DFT results

rhombohedral Zn16AgY2 (space group R3m), (0001) surface plane | RPBE (remark: on the YZn3 side of (0001), next to Y and Zn) | dissociative chemisorption energy of CH4 with fragments on neighbouring sites at the RPBE level 0.64 eV
rhombohedral Zn15Ag2Tb2 (space group R-3m), (0001) surface plane | RPBE (remark: on the TbZn3 side of (0001), next to Tb and Zn) | dissociative chemisorption energy of CH4 with fragments on neighbouring sites at the RPBE level 0.63 eV